{"formula": "Ti8Fe6IrPt", "sg": "I4/mmm", "case": "-1% biaxial strain in the (110) plane", "xc": "hybrid DFT (HSE06)", "electronic DOS in a window of about ±0.4 eV centered on the Fermi energy [states/eV per atom]": 0.380, "energy relative to the unstrained structure [meV/atom]": 3.698, "direction-averaged in-plane stress σip (positive for tension) [GPa]": -4.331}
{"formula": "Ge3SiC4", "sg": "P-6m2", "xc": "GW (G₀W₀@r2SCAN)", "calculated smallest direct gap [eV]": 2.159}
{"formula": "GeSn₁₁", "sg": "P31m", "case": "shear strain of +4.5% between the [0001] and [11̄00] directions", "xc": "DFT (r2SCAN)", "average nearest-neighbor distance [Å]": 2.759, "minimum first-shell coordination distance d_min of Ge [Å]": 2.662, "maximum first-shell Ge–neighbour separation r_max [Å]": 2.685}
{"formula": "Ne", "sg": "P6₃/mmc", "xc": "SOGGA", "remark": "doubtful", "mh* (harmonic average over directions) [m₀]": 6.165}